- tetragonal BiCa2Ge3Pd4 in P-4m2, No. 115: DFT-r2SCAN volume 20.2 Å³ per atom
- monoclinic FrH4I3 in C2/m, No. 12: r2SCAN+rVV10 volume 31.7 Å³ per atom